First-principles data

Compound; Symmetry; Theory; Remark; Highest optical phonon frequency at Γ [1/cm]
AuNiTi2; P4mm; HSEsol; without LO-TO splitting; 323